PBE0-D3(BJ) gives the gas-phase reaction Ni(dmae)2 → Ni(dmae) + dmae (dmae: 2-dimethylaminoethoxo) (remark: a ground state's spin is unsure) a Ni-O distance to the leaving ligand in the reactant of 1.837 Å, a Ni-N distance to the leaving ligand in the reactant of 1.954 Å, a total Wiberg-Mayer bond order to the leaving ligand of 0.80, a Bader charge on the leaving ligand in the reactant of -0.50 e and an electronic dissociation energy to unrelaxed fragments of 476 kJ/mol.
PBE0-D3(BJ) gives the gas-phase reaction Ni(tfac)2 → Ni(tfac) + tfac (tfac: trifluoroacetylacetonato) (remark: a ground state's spin is unsure) a Ni-O distance to the leaving ligand in the reactant of 1.859 Å, a total Wiberg-Mayer bond order to the leaving ligand of 0.73, a Bader charge on the leaving ligand in the reactant of -0.60 e and an electronic dissociation energy to unrelaxed fragments of 448 kJ/mol.